First-principles data

VTiCSi (P-3m1)
functional: hybrid DFT (HSE06)
calculated energy gap: 0.00 eV